First-principles data

* Ge2BiSbTe5 in R3m, -1.6% biaxial strain in the (0001) plane: rev-vdW-DF2 out-of-plane strain normal to (0001) 1.346 %
* WReSSe3 in P3m1: DFT (LDA) mean atomic volume 18.7 Å^3/atom
* AgCuSn8 in C222: DFT-r2SCAN formation energy from the elements 0.13 eV/atom
* ordered Ta0.25Nb0.75As0.5P0.5 in Cm, +0.75% biaxial strain in the (010) plane: PET-OMat-S (machine-learned potential) E(ε) − E(0) 1.593 meV atom⁻¹, mean in-plane normal stress in the tension-positive convention 1.942 GPa